MgCuP (space group P-62m) | r²SCAN | energy of formation -0.50 eV/atom
NbRh2Zn (space group Fm-3m) | rMS-RPBEl | density of states within about 0.2 eV of the Fermi level 0.758 states/eV per atom | mean Fermi velocity 2.713 10⁵ m/s